{"compound": "monoclinic Na2HfTeO6(001)", "space_group": "P21/c", "method": "DFT-r2SCAN", "surface energy σ [J/m²]": 1.36}
{"compound": "monoclinic Al3O3(PO4)", "space_group": "C2", "method": "DFT-r2SCAN", "cell volume per atom [Å³/atom]": 12.2}
{"compound": "tetragonal Sc2Ti2O5Se2", "space_group": "I4/mmm", "method": "DFT-HSE06", "calculated min. direct gap [eV]": 1.29}
{"compound": "tetragonal Sc2Ir3Bi", "space_group": "P4/nmm", "method": "DFT-r2SCAN", "ρ_calc [g/cm3]": 12.38, "energy above the convex hull of competing phases [meV/atom]": 232, "atomization energy per atom [eV atom⁻¹]": 5.85, "total density of states (TDOS) at E_F [per eV per atom]": 0.37}
{"compound": "orthorhombic CsBeAl2SbTe3", "space_group": "C2221", "method": "HSE06+D3", "net magnetic moment μ [Bohr magnetons per atom]": 0.00}
{"compound": "monoclinic Cd2ZnSe3", "space_group": "Cc", "method": "an optimally tuned hybrid (PBE-based)", "tuned short-range exact-exchange mixing parameter [%]": 34.8, "⟨r²⟩ − ⟨r⟩² of the Wannier function used for tuning [Å²]": 2.88}
{"compound": "trigonal NaAgAl2O4", "space_group": "P-3m1", "method": "r2SCAN+rVV10", "calculated energy band gap [eV]": 2.65}
{"compound": "KMgB3O6", "space_group": "C2221", "method": "DFT-r2SCAN", "cell volume per atom [Å³/atom]": 13.5}
{"compound": "tetragonal ZrNi4Si2", "space_group": "P42/mnm", "method": "DFT-r2SCAN", "cell volume per atom [Å³/atom]": 12.5}
{"compound": "orthorhombic BaY2GeO3N2", "space_group": "Fmmm", "method": "PBE0", "calculated min. direct gap [eV]": 4.40, "calculated E_g (with SOC) [eV]": 4.14, "ρ_calc [g/cm3]": 6.25, "energy above the convex hull of competing phases [meV/atom]": 163}
{"compound": "cubic Hf2Ti6N7", "space_group": "Fm-3m", "method": "DFT-r2SCAN", "net magnetic moment μ [Bohr magnetons per atom]": 0.00}
{"compound": "hexagonal Os2Ir7B", "space_group": "P-6m2", "method": "DFT-r2SCAN", "formation energy [eV atom⁻¹]": -0.01}
{"compound": "MnSn", "space_group": "P63/mmc", "method": "DFT-r2SCAN", "cell volume per atom [Å³/atom]": 20.8}
{"compound": "rhombohedral Ba6Pd5(11-20)", "space_group": "R-3", "method": "DFT-r2SCAN", "surface energy σ [J/m²]": 0.46}
{"compound": "trigonal MgSnF6(10-10)", "space_group": "P-31c", "system": "against: Si", "method": "band alignment (HSE06, as a correction to r2SCAN+rVV10)", "remark": "about 1.3 eV less on a face of like energy", "CBO vs Si (HSE06, most stable facet) [eV]": 0.41, "HSE06 carrier barrier min(ΔE_c, ΔE_v) from Si [eV]": 0.41}
{"compound": "trigonal Ca7BeMn8Te8O48(10-11)", "space_group": "P3", "method": "r2SCAN+U", "remark": "may be polar", "surface energy σ [J/m²]": 1.09}
{"compound": "tetragonal Gd2YMg2Si3O11N", "space_group": "I-4", "method": "DFT-r2SCAN", "remark": "the magnetic order is undecided", "net magnetic moment μ [Bohr magnetons per atom]": 0.00}
{"compound": "Ba2Cd3O5", "space_group": "C2/m", "system": "(10-6) surface", "method": "DFT-r2SCAN", "surface energy σ [J/m²]": 0.73}
{"compound": "orthorhombic Al2CS", "space_group": "Pmc21", "method": "RPA on RPBE's orbitals, for r2SCAN's lowest face", "γ_RPA [J/m²]": 0.71}
{"compound": "MgSiO3", "space_group": "Pbca", "method": "DFT-r2SCAN", "ρ_calc [g/cm3]": 3.21, "energy above the convex hull of competing phases [meV/atom]": -6, "atomization energy per atom [eV atom⁻¹]": 6.05, "experiment": "density = 3.25 g/cm³ (enstatite, natural gem material, typical value)"}
{"compound": "triclinic NiTi2Mo14S31(001)", "space_group": "P1", "method": "DFT-r2SCAN", "remark": "on the NiS15 side of (001), O next to Ni, H to S", "dissociative adsorption barrier of gas-phase H2O (r2SCAN) [eV]": 0.26, "r²SCAN barrier height ΔE‡ for dissociating adsorbed H2O [eV]": 1.29, "energy of the H2O dissociation transition state with the r2SCAN functional [eV]": 0.26, "E_FS(H2O dissociation, adjacent fragments, r²SCAN) [eV]": 0.19}
{"compound": "ZrSi2-type HfSi2", "method": "DFT-r2SCAN", "shear modulus μ [GPa]": 102, "Young's modulus of elasticity [GPa]": 244}
{"compound": "orthorhombic Mg2Pd5Te", "space_group": "Pbam", "method": "DFT-r2SCAN", "ρ_calc [g/cm3]": 9.07, "energy above the convex hull of competing phases [meV/atom]": 16, "atomization energy per atom [eV atom⁻¹]": 3.83, "total density of states (TDOS) at E_F [per eV per atom]": 0.44}
{"compound": "BaTeSe", "space_group": "Cc", "method": "r2SCAN+rVV10", "formation energy [eV atom⁻¹]": -1.50}